1. W(110) (clean) vs. a-SiO₂ (4.1 OH nm⁻²), initial uptake of bis(acetylacetonato)dicarbonylruthenium with no inhibitor, precursor partial pressure 10 Pa: transition-state theory on optB88-vdW//r²SCAN+rVV10 (no better than guessing on published processes) (remark: r2SCAN+rVV10 missed its lab check on sticking probabilities; first steps on ideal surfaces, not a film's selectivity; one patch of a glass that a learned potential made; the slab has a lower form; this approach missed its lab check on selectivity; uptake on SiO2 is rough; uptake on W(110) may be too high) log10 of the ratio of the uptake rate on W(110) to that on SiO₂ at 250 °C 9.8, log10 of the ratio of the uptake rate on W(110) to that on SiO₂ at 350 °C 8.8